First-principles data

At the r²SCAN+rVV10 with HSE06 band edges level, P4/nmm LaOCl(001) on P4mm PbTiO3(100) shows a VBO (LaOCl − PbTiO3) of -2.59 eV and a CBO (LaOCl − PbTiO3) of 0.16 eV.
At the DFT (r2SCAN) level, crystalline NbAlN2 deposited on a-ZrO2, interfacial oxygen 2 nm⁻² (remark: a learned potential made the glass; this method failed its lab check) shows an effective metal work function of 3.623 eV.
At the DFT (r2SCAN) level, Pb/diamond (001) shows a specific interface energy γi of 4.47 J/m².
According to r²SCAN+rVV10, Fm-3m PbS(110) on Pca21 HfO2(110) has a work of separation per unit area of 0.96 J/m², a smallest cross-interface atomic separation of 2.33 Å and a dipole potential step across the interface of 0.35 eV.